First-principles data

## LiIr (P-6m2, hexagonal)
RPBE + Boltzmann transport results
remark: the same calculation in r2SCAN missed its lab check
a-axis phonon-limited resistivity at 295 K: 6.74 micro-ohm cm
phonon-limited electrical resistivity along c at 295 K: 1670 micro-ohm cm
orientationally averaged phonon-limited resistivity at 295 K: 10.1 micro-ohm cm

## bare Mo(110), surface Mo atom (bonded to 10 Mo, and to Al of the adsorbate; 0.1 Å above the adsorbate-free surface's top heavy atom; one of 2 alike) beside intact adsorbed AlMe2Cl, coverage 0.89 per nm²
r2SCAN+rVV10 results
remark: at best metastable, as a reacted form is lower
d_min(Mo–Mo): 2.70 Å
longest Mo–Mo bond: 3.24 Å
Mo–Al bond length to the adsorbate: 2.72 Å

## InGaZnO₄ (amorphous), Ga atom (bonded to 4 O; 2.91 Å from the defect) at interstitial H (charge -1; as H on metal; nearest metals Zn at 1.7 Å, In at 1.8 Å, Zn at 2.8 Å, In at 2.8 Å and Ga at 2.9 Å)
DFT-r2SCAN results
remark: such values missed their lab check; a learned potential made the glass; usually not the lowest form at this charge
⁷¹Ga quadrupolar coupling constant C_Q: 12.5 MHz
EFG tensor asymmetry: 0.41

## InAs:Si (F-43m, N_Si = 5.6×10²⁰ cm⁻³, 3.12% of In sites), neutral dopants in a periodic supercell, lattice constants fixed at the undoped r2SCAN+rVV10 values, without SOC
HSE06 on r2SCAN geometries results
remark: this method missed its lab check
absorption-edge blueshift of the pristine host in the rigid-band approximation (RBA) at equivalent electron doping: 1.467 eV
electron effective mass from the plasma frequency (undoped host, rigid bands, same n): 0.230 m_0
unscreened Drude plasma frequency of the pure host with equivalent rigid-band electron doping: 1.83 eV

## gaseous Se(SiMe3), name: (trimethylsilyl)selenium
r2SCAN-D4//ωB97X-D3(BJ) results
remark: not checked against measurements
IP_vert: 8.53 eV
first adiabatic ionization energy: 8.39 eV
EA_vert: 2.18 eV
EA (adiabatic): 2.42 eV
vertical detachment energy (VDE) of the anion: 2.60 eV

## clean (111) facet of Cu₂O, ordered monolayer of the thiol C10H5F17S (R-SH → RS* + H*, R = 1H,1H,2H,2H-perfluorodecyl, H* on a surface anion), coverage 1.61 molecules nm⁻², 1 per surface cell
optB88-vdW on rev-vdW-DF2 geometries results
remark: this kind of calculation missed its lab check; such changes were mostly too negative; a non-stoichiometric surface may be more stable; includes a rearrangement of the surface
Φ_coated − Φ_uncoated (step in E_vac at zero band bending): -0.46 eV

## aqueous [Ru(H2P2O7)(H2O)5]⁺, octahedral, doublet, ligand bound by 1 phosphoryl O, protonated at phosphoryl O ×2; ligand, in any protonation state: pyrophosphate
ωB97M-V/SMD//B3LYP-D4 with no outer waters results
Wiberg bond order from Ru to the ligand's phosphoryl O: 0.50
Ru–Ow Wiberg bond index (min): 0.34
maximum Ru–OH₂ Wiberg bond index: 0.45

## hafnon (hafnium silicate), Hᵢ–Hᵢ complex, charge -2, C2 symmetry, local vibrational mode: the 3rd highest of 4, shared by the defect's H and H
DFT-r2SCAN results
harm. freq.: 1386 1/cm

## Ta (Im-3m), in tension along [100], other stresses relaxed
RPBE results
true tensile stress σ at ε = 15%: 12.2 GPa
true tensile stress σ at ε = 16.6%: 12.4 GPa
true tensile stress σ at ε = 17.5%: 12.3 GPa
true tensile stress σ at ε = 18.1%: 12.1 GPa
true tensile stress σ at ε = 18.8%: 11.7 GPa
true tensile stress σ at ε = 20%: 10.9 GPa

## OH-terminated amorphous SiO₂ (4.1 OH/nm²), reaction O-Si(OEt)3* + H2O → O-Si(OH)(OEt)2* + EtOH (co-reactant's ligand exchange; following O-H* + Si(OEt)4 → O-Si(OEt)3* + EtOH; the grafted Si is bonded to one O of the surface), 1.45 nm² supercell
transition-state theory on r2SCAN+rVV10 results
remark: this method missed its lab check on barriers; a higher saddle may lie on the way; a lower path may exist; one patch of a glass that a learned potential made
log₁₀ of the first-order rate constant for reaction from the adsorbed state, in s⁻¹, at 300 °C: 2.7
log₁₀ of the first-order rate constant for reaction from the adsorbed state, in s⁻¹, at 400 °C: 3.9

## silicon (100)-(2×1) surface in which every dimer carries one OH group and one hydrogen atom (OH always on the same side of the row), HfCl4 adsorbed, surface cell area 1.18 nm²
rev-vdW-DF2//r2SCAN+rVV10 results
remark: not checked against measurements
non-dissociative adsorption energy (negative if bound): -1.05 eV

## a-SiO₂ on a-InGaZnO₄, Zn atom (bonded to 4 O at 1.90 to 2.05 Å; 2.4 Å from the defect's centre; 3.8 Å into the amorphous InGaZnO4 from the interface) at interstitial H (charge +1; 6.0 Å into the amorphous InGaZnO4 from the interface) in a stack
PBEsol ΔSCF on HSE06 geometries results
remark: atoms' shifts narrowly missed their lab check; one small model of the interface
ΔEB(Zn 2p) referenced to the average line position inside the a-InGaZnO₄ layer without the defect: 0.36 eV
Zn 2p core-level shift in the initial-state approximation, relative to the average for atoms inside the amorphous InGaZnO₄ in the absence of the defect: 0.39 eV
ΔBE(Zn 2p), final-state component, w.r.t. avg. BE inside defect-free a-InGaZnO₄: -0.03 eV

## non-crystalline In-Zn oxide of metal composition In:Zn = 1:3, Zn atom (neighbours O at 1.91, 1.94, 2.05 and 2.07 Å; nearest metal Zn at 2.86 Å; 2.52 Å from the defect) at interstitial H (charge +1; as a hydroxyl; nearest metals Zn at 2.5 Å, Zn at 2.5 Å, Zn at 2.5 Å, Zn at 2.6 Å and Zn at 2.7 Å)
HSE06 on r2SCAN geometries results
remark: such values missed their lab check; a learned potential made the glass
QCC C_Q for Zn-67: 25.0 MHz
EFG tensor asymmetry: 0.56

## monoclinic ZrO₂ (P21/c), in-plane lattice fixed to the polar phase's (111) plane at +3% biaxial strain, most stable orientation of this phase
HSE06 on r2SCAN+rVV10 geometries results
remark: not checked against measurements
HOMO energy relative to the polar Pca2_1 film, anion-aligned: -0.19 eV
ΔE_CBM vs polar Pca21 film (anion alignment): -0.20 eV

## clean NiSi(010) (Pnma setting, b the shortest axis), surface Ni atom (bonded to 4 Si, and to Cl of the adsorbate; 0.2 Å above the adsorbate-free surface's top heavy atom) beside intact adsorbed AlCl3, 0.89 nm⁻² coverage
r2SCAN ΔSCF on r2SCAN+rVV10 geometries results
remark: its lab check passed, but had no case like this; the thin slab distorts; the surface is metastable, as it has a lower form
Ni 2p3/2 relative binding energy (substrate line set to zero): -0.84 eV
initial-state contribution to the substrate-referenced nickel 2p3/2 binding-energy shift: -0.83 eV
relaxation contribution to the Ni 2p3/2 chemical shift with respect to the substrate peak: -0.01 eV

## dissociation of adsorbed cyclo[C(CH₂)CHCHCHCH] into cyclo[C(CH)CHCHCHCH]* and H* on Rh(211)
RPBE//rev-vdW-DF2 results
reaction barrier measured from the adsorbed reactant: 0.86 eV
ETS relative to the gas-phase reactant: -1.19 eV

## the reaction CH2CNCH* → CHCNCH* + H* on Al/Ir-terminated IrAl(110)
r2SCAN+rVV10//rev-vdW-DF2 results
remark: not checked against measurements
reaction energy for separately adsorbed reactants and products: -0.17 eV

## adsorbate-free Si(001)-(2×1), reaction AsH3(g) → AsH2* + H* (dissociative adsorption; AsH2 goes to the Si atom and H to the Ge atom) at neighbouring atoms of two dimers in one row (bare Si and bare Ge), 2.36 nm² supercell
transition-state theory on r2SCAN+rVV10 results
remark: this method missed its lab check on barriers; a state with two lone dangling bonds may have a lower, spin-polarized form
log₁₀ of the first-order rate constant for reaction from the adsorbed state, in s⁻¹, at 400 °C: 10.2
log₁₀ of the first-order rate constant for reaction from the adsorbed state, in s⁻¹, at 600 °C: 10.7
log₁₀ of the first-order rate constant for reaction from the adsorbed state, in s⁻¹, at 800 °C: 11.0
log₁₀ of the first-order rate constant for reaction from the adsorbed state, in s⁻¹, at 1000 °C: 11.3

## C (carbon) (Fd-3m, cubic), O_C–V_C complex, charge -2, spin 1, about Cs symmetry, nucleus: O with 2 C at 1.40 Å, part of the defect, 2.39 Å from the atom with the most spin
DFT-HSE06 results
isotropic hyperfine interaction with the oxygen-17 nucleus: -0.11 MHz
¹⁷O axial hyperfine parameter b with A∥ = a + 2b: -0.91 MHz
¹⁷O CQ: -13.3 MHz
asymmetry parameter of the electric-field-gradient (EFG) tensor: 0.86
spin-up minus spin-down electron count in the atom's Voronoi cell: 0.022 electrons
p-projected spin magnetization within the atom's PAW sphere: 0.009 electrons

## interstitial Bi in amorphous Si₃N₄, charge state +3, EF at midgap, averaged over the lowest-energy site of each cell
PBEsol on r2SCAN geometries results
remark: not checked against measurements; a learned potential made the glass; the guest binds to a flaw of the glass in some cells
solution energy with respect to elemental bulk Bi: 4.36 eV
E_sol (ref. free Bi atom): 1.46 eV

## VSi₂ (vanadium disilicide) (P6₂22, hexagonal), carbon displaced off-center from the vanadium lattice site
PBEsol + defect scattering theory results
remark: not checked against measurements; only the initial slope, as a whole at.% may add far less
orientationally averaged specific residual resistivity (dilute limit): 62.8 μΩ cm per at.%

## Si₂H₆ on 4H-polytype SiC(0001) whose top Si atoms each carry one OH, intact molecule, surface coverage 1.02 nm^-2
r2SCAN+rVV10 results
remark: an idealized termination
ΔE_vac on adsorption: 0.03 eV

## Ge(100)-(2×1):H with one H per dimer atom, GeH4 adsorbed, surface cell area 1.28 nm²
transition-state theory on ωB97M-V//r2SCAN+rVV10 results
remark: not checked against measurements
log10[k_des,mol (s⁻¹)] at 150 °C: 12.0
log10[k_des,mol (s⁻¹)] at 250 °C: 12.4
log10[k_des,mol (s⁻¹)] at 350 °C: 12.6
log10[k_des,mol (s⁻¹)] at 450 °C: 12.8

## CH₃CH₂CH₂CH₃(ads) → CH₃CH₂CH₂CH₂(ads) + H(ads) on the W(110) surface
rev-vdW-DF2 results
remark: this method missed its lab check
reaction barrier measured from the adsorbed reactant: 0.66 eV
ETS relative to the gas-phase reactant: 0.18 eV